We ran DFT-r2SCAN on α-molybdenum diboride (space group P6/mmm) (-1.5% biaxial strain in the (11-20) plane) and found that its lattice strain perpendicular to the (11-20) planes is 0.918 %.
When rhombohedral As4 In7 P1 Sb2 (space group R3m) (+3% biaxial strain in the (10-10) plane) is calculated with DFT-r2SCAN, the mean atomic volume is 31.1 Å3/atom.
We ran BLYP on monoclinic palladium platinum boride PdPtB (space group P2/m) and found that its computed energy gap is 0.00 eV.
We ran PET-MAD-S 1.6 (machine-learned potential) on tetragonal As1 Bi1 Cd2 Rb2 (space group P4mm) and found that its lowest optical-branch frequency at the BZ center (negative for an imaginary mode) is 46.37 cm^-1.
When CaInBr3 (space group R3m) (on the lattice of CaInCl3) is calculated with DFT-HSE06, the computed energy gap is 4.28 eV.
When orthorhombic titanium cobalt silicide TiCoSi (space group Pnma) (-2% uniaxial strain along [100]) is calculated with DFT-PBEsol, the optical reflectance for 589 nm light is 56.59 %, the n at 589 nm is 3.566, the Im(ñ) at 589 nm is 3.466, the n at 193 nm is 1.696 and the Im(ñ) at 193 nm is 1.849.
We ran DFT-HSE06 on wurtzite BeO (space group P63mc) (-3.6% uniaxial strain along [1-100], other dimensions held) and found that its computed E_g (direct) is 9.886 eV, its hole conductivity effective mass (directional harmonic mean) is 1.045 m0, its ΔE vs. the undeformed cell is 13.73 meV per atom and its σ (uniaxial, tension positive) is -17.89 GPa. Measurements on unstrained BeO (P63mc) find a band gap of 10.5 eV.
When rhombohedral silver bismuth telluride (space group R-3m) (started as P-3m1) is calculated with PET-OMAD-S (machine-learned potential), the total-energy difference E − E_R3m is -178.6 meV per atom.